Within r2SCAN, BaTl2Se2O8 in R-3m (remark: doubtful) is found to have a hole effective mass (harmonic mean over directions) of 2.515 m0.